Computed values

When a Zr-for-Hf substitution adjacent to a La-for-Hf substitution in m-hafnium(IV) oxide (charge 0, spin 1/2, about C1 symmetry, nucleus: Zr with 7 O at 1.97 to 2.27 Å, part of the defect, 3.89 Å from the atom with the most spin) is calculated with PBEsol on HSE06 geometries (remark: the isotropic part is numerically unsure by about 3 MHz; the isotropic part lacks core polarization), the isotropic ⁹¹Zr HFCC is 0.18 MHz.